{"formula": "BP", "sg": "F-43m", "case": "Si on B's site at the coherent twin boundary on (111), a rotation twin, charge +1, relative to its site in the bulk on the polar fault's lower-energy side", "xc": "HSE06 on r2SCAN geometries (VASP)", "remark": "not checked against measurements; uncertain by about 0.005 eV from the potential step across the fault", "site energy at 1.0 Å from the fault center toward the anion face (hexagonal stacking) [eV]": -0.043, "site energy at 1.6 Å from the fault center toward the cation face (cubic stacking) [eV]": 0.008}
{"formula": "Au", "sg": "#225", "case": "cadmium replacing gold at the intrinsic stacking fault on the (111) plane, relative to its site in the bulk", "xc": "RPBE on rescaled r2SCAN geometries (VASP)", "remark": "not checked against measurements", "E_seg (hexagonal stacking, 1.2 Å from the fault midplane) [eV]": -0.038, "E_seg (cubic stacking, 3.6 Å from the fault midplane) [eV]": -0.018}
{"formula": "Ge", "sg": "#194", "case": "Ge-site Tl substitution at the I3 (T2) fault lying in the (0001) plane, charge -1, relative to its site in the bulk", "xc": "r2SCAN (VASP)", "remark": "not checked against measurements", "E_seg (hexagonal stacking, 1.2 Å from the fault midplane) [eV]": -0.006, "E_seg (cubic stacking, 2.1 Å from the fault midplane) [eV]": 0.037, "E_seg (cubic stacking, 4.5 Å from the fault midplane) [eV]": 0.039, "E_seg (hexagonal stacking, 5.3 Å from the fault midplane) [eV]": 0.000, "E_seg (hexagonal stacking, 11.1 Å from the fault midplane) [eV]": -0.004}
{"formula": "InP", "sg": "F-43m", "case": "C on In's site at the intrinsic stacking fault on (111), charge +1, relative to its site in the bulk on the polar fault's lower-energy side", "xc": "r2SCAN (VASP)", "remark": "not checked against measurements; uncertain by about 0.005 eV from the potential step across the fault", "E_site at d = 0.4 Å from the fault center (cation-face side, hexagonal layer) [eV]": 0.032, "site energy at 3.0 Å from the fault center toward the anion face (hexagonal stacking) [eV]": 0.100, "site energy at 3.9 Å from the fault center toward the cation face (cubic stacking) [eV]": -0.027, "site energy at 10.7 Å from the fault center toward the cation face (cubic stacking) [eV]": 0.001}
{"formula": "Si", "sg": "Fd-3m", "case": "Sn on Si's site at the extrinsic stacking fault on (111), charge 0, relative to its site in the bulk", "xc": "PBEsol on rescaled r2SCAN geometries (VASP)", "remark": "not checked against measurements", "E_seg (cubic stacking, 1.2 Å from the fault midplane) [eV]": -0.009, "E_seg (hexagonal stacking, 2.0 Å from the fault midplane) [eV]": -0.046, "E_seg (hexagonal stacking, 4.3 Å from the fault midplane) [eV]": -0.048}
{"formula": "GaP", "sg": "#216", "case": "tin replacing gallium at the intrinsic stacking fault on the (111) plane, charge +1, relative to its site in the bulk on the polar fault's lower-energy side", "xc": "HSE06 on r2SCAN geometries (VASP)", "remark": "not checked against measurements; uncertain by about 0.005 eV from the potential step across the fault", "E_site at d = 0.4 Å from the fault center (cation-face side, hexagonal layer) [eV]": -0.030, "site energy at 2.8 Å from the fault center toward the anion face (hexagonal stacking) [eV]": -0.016}
{"formula": "SiC", "sg": "P63mc", "case": "Ti on Si's site at the quadruple Shockley stacking fault (4,4) on (0001), 4H polytype, Zhdanov numbers counted towards the Si face, charge 0, relative to its cubic site in the bulk", "xc": "r2SCAN (VASP)", "remark": "not checked against measurements", "site energy at 0.9 Å from the fault center toward the anion face (hexagonal stacking) [eV]": 0.103, "site energy at 1.6 Å from the fault center toward the cation face (cubic stacking) [eV]": 0.007, "site energy at 3.5 Å from the fault center toward the anion face (cubic stacking) [eV]": 0.088, "site energy at 4.1 Å from the fault center toward the cation face (cubic stacking) [eV]": 0.102, "E_site at d = 14.2 Å from the fault center (cation-face side, hexagonal layer) [eV]": 0.110}
{"formula": "Al", "sg": "Fm-3m", "case": "Bi on Al's site at the intrinsic stacking fault on (111), relative to its site in the bulk", "xc": "r2SCAN (VASP)", "remark": "not checked against measurements", "E_seg (hexagonal stacking, 1.2 Å from the fault midplane) [eV]": -0.154, "E_seg (cubic stacking, 3.5 Å from the fault midplane) [eV]": -0.025, "E_seg (cubic stacking, 5.8 Å from the fault midplane) [eV]": -0.029, "E_seg (cubic stacking, 10.4 Å from the fault midplane) [eV]": 0.004}
{"formula": "GaAs", "sg": "#216", "case": "manganese replacing gallium at the intrinsic stacking fault on the (111) plane, charge -1, relative to its site in the bulk on the polar fault's lower-energy side", "xc": "PBEsol on rescaled r2SCAN geometries (VASP)", "remark": "not checked against measurements; uncertain by about 0.005 eV from the potential step across the fault", "E_site at d = 0.4 Å from the fault center (cation-face side, hexagonal layer) [eV]": -0.014, "site energy at 2.9 Å from the fault center toward the anion face (hexagonal stacking) [eV]": -0.020}
{"formula": "InAs", "sg": "#216", "case": "interstitial helium at an intrinsic stacking fault on the (111) plane, charge 0, relative to its lowest site in the bulk", "xc": "r2SCAN (VASP)", "remark": "not checked against measurements", "defect site energy at a distance of 1.9 Å from the central plane of the fault in the anion-face direction (coordination: 3 In, 3 As) [eV]": -0.148, "relative defect energy ΔE at a site neighbouring 4 In, 4.9 Å from the fault mid-plane on the cation-face side [eV]": 0.004, "relative defect energy ΔE at a site neighbouring 4 As, 12.8 Å from the fault mid-plane on the cation-face side [eV]": 0.094}
{"formula": "Ru", "sg": "#225", "case": "zinc replacing ruthenium at the intrinsic stacking fault on the (111) plane, relative to its site in the bulk", "xc": "RPBE on rescaled r2SCAN geometries (VASP)", "remark": "not checked against measurements; the reference site may not be converged", "E_seg (hexagonal stacking, 1.1 Å from the fault midplane) [eV]": 0.366, "E_seg (cubic stacking, 3.2 Å from the fault midplane) [eV]": 0.076, "E_seg (cubic stacking, 5.4 Å from the fault midplane) [eV]": -0.080}
{"formula": "Pd", "sg": "#225", "case": "solute element Cd at the (111)-oriented free surface, unreconstructed, with the B step (close-packed, with a triangular microfacet), on the vicinal (332) surface with terraces 12.7 Å wide, one Cd per 8.2 Å of step, relative to Cd in place of a top-layer Pd atom in the terrace's middle", "xc": "PBEsol", "remark": "not checked against measurements", "site energy E_site of an impurity substituting for a host Pd atom in the step-edge row [eV]": -0.20, "site energy E_site of an impurity substituting for an outermost-layer Pd atom at the bottom of the step [eV]": 0.23, "E_site (solute adatom attached to the step, μ_Pd = E_bulk per atom) [eV]": 0.11, "terrace adatom site energy E_site (bulk reference for the extra host Pd atom) [eV]": 0.80}
{"formula": "AlSb", "sg": "#216", "case": "sulfur replacing antimony at the intrinsic stacking fault on the (111) plane, charge +1, relative to its site in the bulk on the polar fault's lower-energy side", "xc": "PBEsol on rescaled r2SCAN geometries (VASP)", "remark": "not checked against measurements; uncertain by about 0.005 eV from the potential step across the fault", "site energy at 0.5 Å from the fault center toward the anion face (hexagonal stacking) [eV]": 0.002, "E_site at d = 3.1 Å from the fault center (cation-face side, hexagonal layer) [eV]": 0.002}